Simulation summary

[PBEsol, harmonic] Pr2MgNiO6 in R-3, element: Ni: one-dimensional root mean square displacement of nickel atoms at 298 K (PBEsol) = 0.051 Å